Simulation summary

Rh1 Sb1 Te1 (space group No. 198); HSE06; calculated band gap 0.76 eV
La2Zr2O7 (space group C2/m); HSE06; calculated band gap 5.64 eV
As1 In1 Se1 (space group No. 62); HSE06; calculated band gap 1.00 eV
Ag1 Ga1 Hg2 Se4 (space group No. 8); HSE06; calculated band gap 0.43 eV
O7 Ti2 V2 (space group No. 2); HSE06; calculated band gap 2.39 eV
BaTa2O6 (space group P-31m); HSE06; calculated band gap 5.96 eV [lab value: BaTa2O6 (orthorhombic): band gap = 4.1 eV]
Nd1 O15 P5 Rb2 (space group No. 9); DD-r2SCANH (remark: 4f levels left out); calculated band gap 9.66 eV
Au2 O11 Ta4 (space group No. 9); an optimally tuned hybrid with spin-orbit coupling; calculated band gap 3.46 eV
As1 P1 Sr3 (space group No. 62); G0W0 with spin-orbit coupling; calculated band gap 1.77 eV
Cd2 Mn1 Te3 (space group No. 156); r²SCAN; calculated band gap 1.55 eV
wurtzite zinc sulphide (space group No. 186); HSE06; calculated band gap 3.50 eV [lab value: band gap = 3.91 eV (2H, 2 K, gap at Gamma)]
As1 Te1 Ti1 (space group No. 71); r2SCAN+D4; calculated band gap 0.00 eV